{"formula": "corundum-type Mg₄Nb₂O₉", "xc": "r2SCAN", "density [g/cm³]": 4.39, "energy above competing phases [meV/atom]": -16, "cohesive energy [eV/atom]": 6.02}
{"formula": "Nb₂Cr₂C₃(0001)", "sg": "R3̄m, rhombohedral", "xc": "r2SCAN", "adsorption energy of whole H2O in r2SCAN [eV]": -0.40}
{"formula": "ScPtCu₂", "sg": "Pmmn, orthorhombic", "xc": "r2SCAN", "volume [Å³ per atom]": 14.6}
{"formula": "Mg₂HgF₆", "sg": "P4₂/mnm, tetragonal", "xc": "HSE06", "calculated least direct gap [eV]": 5.31, "calculated band gap with spin-orbit coupling [eV]": 4.70}
{"formula": "Sr₃Ag₄Sn₄", "sg": "Immm, orthorhombic", "xc": "r2SCAN+rVV10", "formation energy [eV per atom]": -0.46}
{"formula": "Ti₄CrC₅", "sg": "R3̄m, rhombohedral", "xc": "revTPSS", "magnetic moment [μB per atom]": 0.00}
{"formula": "Ag₂MgGeS₄", "sg": "I4̄, tetragonal", "xc": "DD-r2SCANH with spin-orbit coupling", "excess of the least direct gap over the band gap by DD-r2SCANH [eV]": 0.00}
{"formula": "Mg4Al6O12S", "sg": "I-43m", "xc": "HSE06", "calculated band gap [eV]": 5.53}
{"formula": "HfZn(221)", "sg": "Pm3̄m, cubic", "xc": "r2SCAN", "surface energy [J/m²]": 2.10}
{"formula": "cubic BAs", "sg": "F-43m", "xc": "r2SCAN", "density [g/cm³]": 5.20, "energy above competing phases [meV/atom]": 19, "cohesive energy [eV/atom]": 4.63, "observed": "density = 5.22 g/cm³ (zincblende, 300 K)"}
{"formula": "Hf₄Co₇Ge₆", "sg": "Im3̄m, cubic", "xc": "r2SCAN", "magnetic moment [μB per atom]": 0.06}
{"formula": "Nd3BiO6", "sg": "Ia-3", "case": "element: O", "xc": "r2SCAN, initial state alone", "mean initial-state estimate of the O 1s binding energy [eV]": 526.94, "range of the initial-state estimates of O 1s over the sites [eV]": 0.00}